Calculated properties

amorphous SiO2 with 4.1 F per nm², surface Si atom (bonded to 4 O, and to O of the adsorbate; 1.3 Å below the adsorbate-free surface's top heavy atom) beside intact adsorbed Hf(OMe)4, coverage 0.69 per nm²
functional: r²SCAN+rVV10
remark: one small patch, and a learned potential made the glass; the surface is metastable, as it has a lower form; at best metastable, as a reacted form is lower
shortest bond length Si-O: 1.65 Å
longest bond length Si-O: 1.82 Å
bond length Si-O (to the adsorbate): 1.74 Å